{"compound": "H loss from SiHI2* to give SiI2* and H* on the Si-terminated (110) facet of Mo3Si already carrying 11.8 Si adatoms per nm²", "system": "surface cell area 1.35 nm²", "method": "harmonic transition-state theory on r²SCAN+rVV10//rev-vdW-DF2", "remark": "the same calculation in rev-vdW-DF2 missed its lab check on clean surfaces' barriers; the surface itself rearranges; an adsorbed state may be short-lived", "common logarithm of the rate constant of the back reaction in s⁻¹ per site, at 300 °C and unit coverages": 3.5}
{"compound": "O3* → O2* + O* on Rh(211) at an hfac precoverage of 1.7 nm⁻²", "system": "1.78 nm² cell, hfac: hexafluoroacetylacetonate", "method": "harmonic transition-state theory on r²SCAN+rVV10//rev-vdW-DF2", "remark": "the same calculation in rev-vdW-DF2 missed its lab check on clean surfaces' barriers; the layer has a lower arrangement that the search missed; the search may have missed a lower arrangement of the layer; the slab's lower magnetic state isn't used", "common logarithm of the rate constant of the back reaction in s⁻¹ per site, at 300 °C and unit coverages": -11.0, "log10 γ (reaction probability per gas-phase collision with the surface, no blocking by the layer, 300 °C)": 0.0}
{"compound": "the reaction Hf(CH3O)(MeCp)2(NH)* → Hf(MeCp)2(NH)* + CH3O* on Hf/N-terminated HfN(100)", "method": "harmonic transition-state theory on optB88-vdW//rev-vdW-DF2", "remark": "the same calculation in rev-vdW-DF2 missed its lab check on barriers; an adsorbate's ring lies on the surface, and has nearly left its metal; the barrier may be too low, as DFT didn't follow the whole path", "common logarithm of the rate constant of the back reaction in s⁻¹ per site, at 300 °C and unit coverages": -2.8}
{"compound": "reaction SiH2Cl2* → SiH2Cl* + Cl* on Ru/Si-terminated CsCl-type RuSi(110) with 3.1 PF3 per nm² preadsorbed", "system": "surface cell area 0.97 nm²", "method": "harmonic transition-state theory on optB88-vdW//rev-vdW-DF2", "remark": "the same calculation in rev-vdW-DF2 missed its lab check on clean surfaces' barriers; the barrier may be too high, as the path starts above the reactants' lowest state", "common logarithm of the rate constant of the back reaction in s⁻¹ per site, at 300 °C and unit coverages": 6.1, "log10 γ (reaction probability per gas-phase collision with the surface, no blocking by the layer, 300 °C)": -1.6}
{"compound": "the reaction Ni(iPr-amd)2* → Ni(iPr-amd)* + iPr-amd* on Al-terminated NiAl(100)", "system": "iPr-amd: N,N'-diisopropylacetamidinate", "method": "harmonic transition-state theory on r²SCAN+rVV10//rev-vdW-DF2", "remark": "the same calculation in rev-vdW-DF2 missed its lab check on barriers; the path may rise further; only an estimate, as no saddle converged", "common logarithm of the rate constant of the back reaction in s⁻¹ per site, at 300 °C and unit coverages": -42.8, "log10 of the reaction probability per incident gas molecule at 300 °C": -0.7}
{"compound": "the reaction Al(CH3)3* + MoO2I2* → Al(CH3)3I* + MoO2I* on Mo(111)", "method": "harmonic transition-state theory on rev-vdW-DF2", "remark": "this method missed its lab check on barriers; a pose with a barely broken bond is lower; the barrier may be far too high, as the path may not begin at the reactant's lowest pose; only an estimate, as no saddle converged; further bonds break past the saddle", "common logarithm of the rate constant of the back reaction in s⁻¹ per site, at 300 °C and unit coverages": 1.2}
{"compound": "surface reaction cyclo[CH2CH2CH2CH2CH2]* -> cyclo[CH2CH2CH2CH2CH]* + H* on the (001) face of η2-CuAl, Al/Cu-terminated, in the b < c < a setting", "method": "harmonic transition-state theory on RPBE//rev-vdW-DF2", "common logarithm of the rate constant of the back reaction in s⁻¹ per site, at 300 °C and unit coverages": 1.8, "log10 of the reaction probability per incident gas molecule at 300 °C": -17.2}
{"compound": "detachment of the CH2CH2CHCHCH2CHCHCH ring from Pt(cyclo[CH2CH2CHCHCH2CHCHCH])(CH3)2* on Pt(111), with the ring and Pt(CH3)2 both remaining adsorbed", "method": "harmonic transition-state theory on r²SCAN+rVV10//rev-vdW-DF2", "remark": "the same calculation in rev-vdW-DF2 missed its lab check on barriers", "common logarithm of the rate constant of the back reaction in s⁻¹ per site, at 300 °C and unit coverages": 2.2}
{"compound": "elementary step CHC* → CH* + C* over Ir(111) in the presence of 5.8 preadsorbed N* per nm²", "system": "surface cell area 1.03 nm²", "method": "harmonic transition-state theory on optB88-vdW//rev-vdW-DF2", "remark": "the same calculation in rev-vdW-DF2 missed its lab check on clean surfaces' barriers", "common logarithm of the rate constant of the back reaction in s⁻¹ per site, at 300 °C and unit coverages": 2.5}
{"compound": "SiH3CH3* → CH3* + SiH3* on Si-terminated NbSi2(10-12) with 13.7 preadsorbed Si atoms/nm²", "system": "surface cell area 1.53 nm²", "method": "harmonic transition-state theory on rev-vdW-DF2", "remark": "this method missed its lab check on clean surfaces' barriers; the surface itself rearranges; the layer rearranges into a higher form than its reference, and a lower one may exist; the layer has a lower arrangement that the search missed", "common logarithm of the rate constant of the back reaction in s⁻¹ per site, at 300 °C and unit coverages": -9.9}
{"compound": "reaction TaH2(NH2)Cp2* → TaH2Cp2* + NH2* on N-terminated ε-TaN(10-11)", "method": "harmonic transition-state theory on optB88-vdW//rev-vdW-DF2", "remark": "the same calculation in rev-vdW-DF2 missed its lab check on barriers; an adsorbate's ring lies on the surface, and has nearly left its metal; the barrier may be too low, as DFT didn't follow the whole path", "common logarithm of the rate constant of the back reaction in s⁻¹ per site, at 300 °C and unit coverages": -5.2}
{"compound": "HCOOH* → CHOH* + O* step on an Ru(0001) slab with 3.1 Me-amd per nm² already adsorbed", "system": "1.59 nm² cell, Me-amd: N,N'-dimethylacetamidinate", "method": "harmonic transition-state theory on RPBE//rev-vdW-DF2", "remark": "an adsorbed state may be short-lived", "common logarithm of the rate constant of the back reaction in s⁻¹ per site, at 300 °C and unit coverages": 3.1}
{"compound": "reaction SiH3CH3* → SiH2CH3* + H* on Si-terminated CoSi2(111) precovered with 2.7 Me-amd per nm²", "system": "1.49 nm² cell, Me-amd: N,N'-dimethylacetamidinate", "method": "harmonic transition-state theory on RPBE//rev-vdW-DF2", "remark": "an adsorbed state may be short-lived; the layer rearranges into a lower form than its reference; the layer has a lower arrangement that the search missed; counts from the reactant's rearranged layer; the top may be too high, as its layer is in a higher form than the reactant's", "common logarithm of the rate constant of the back reaction in s⁻¹ per site, at 300 °C and unit coverages": -3.9}
{"compound": "Si2H6(ads) → SiH3SiH2(ads) + H(ads) on WSi2(112) (tetragonal, Si termination, Cl precoverage 8.0 nm⁻²)", "system": "surface cell area 1.24 nm²", "method": "harmonic transition-state theory on optB88-vdW//rev-vdW-DF2", "remark": "the same calculation in rev-vdW-DF2 missed its lab check on clean surfaces' barriers; the surface itself rearranges; the layer rearranges into a lower form than its reference; the layer rearranges into a higher form than its reference, and a lower one may exist; the layer has a lower arrangement that the search missed; the saddle has no imaginary mode on a rigid slab; may include a further rebuilding of the surface", "common logarithm of the rate constant of the back reaction in s⁻¹ per site, at 300 °C and unit coverages": 9.8}
{"compound": "the reaction CHCCHCC* → CHCC* + CHC* on Al/Ir-terminated IrAl(110) precovered with 15.6 Al per nm²", "system": "1.02 nm² cell", "method": "harmonic transition-state theory on optB88-vdW//rev-vdW-DF2", "remark": "the same calculation in rev-vdW-DF2 missed its lab check on clean surfaces' barriers; the surface itself rearranges; the barrier may be too high, as the path starts above the reactants' lowest state; the products may have a lower form, or attract", "common logarithm of the rate constant of the back reaction in s⁻¹ per site, at 300 °C and unit coverages": 7.0}